When Ag1 H1 S1 Sr1 (space group P4/nmm) (on the lattice of SrAgSF) is calculated with DFT (PBEsol), the mean electron mass is 0.25 m_e.